Computed values

| Compound | Symmetry | Case | Functional | Electron effective mass [m₀] | experiment |
|---|---|---|---|---|---|
| BeZnS2 | P-4m2, tetragonal | +1% [100] uniaxial strain | r²SCAN | 0.41 | - |
| GaAlN2 | P3m1 | - | GGA-PBEsol | 0.23 | - |
| wurtzite AlN | P63mc | +2% biaxial strain in the (0001) plane, other dimensions held | LDA | 0.30 | - |
| Na2HgS2 | I4/mmm, tetragonal | - | GGA-PBEsol | 0.35 | - |
| ZnSiN2 | R3m, rhombohedral | biaxially strained by +1.5% in the (0001) plane | r2SCAN+D4 | 0.24 | - |
| rock salt BaSe | Fm-3m, cubic | - | GGA-PBE | 0.42 | - |
| cubic Li3Sb | - | - | GGA-PBEsol | 0.36 | - |
| CaMg2P2 | P-3m1, trigonal | - | LDA | 0.39 | - |
| Cs3NaCl4 | Pm-3m, cubic | - | GGA-PBEsol | 0.48 | - |
| fluorite CdF2 | Fm-3m, cubic | at a pressure of 9 GPa | GGA-PBEsol | 0.37 | CdF2 (Fm-3m) at ambient pressure: electron mass = 0.4 m_e |
| Cs4ICl3 | Im-3m, cubic | - | LDA | 0.49 | - |
| Li3As | Fm-3m, cubic | - | rSCAN | 0.39 | - |
| rock-salt NaBr | Fm-3m | -1.5% biaxial strain in the (110) plane | r²SCAN | 0.33 | - |
| InBN2 | P-4m2, tetragonal | - | GGA-PBE | 0.15 | - |
| CaMg2N2 | P-3m1, trigonal | - | GGA-PBE | 0.21 | - |
| ZnTeO4 | P2/c | - | r²SCAN | 0.27 | - |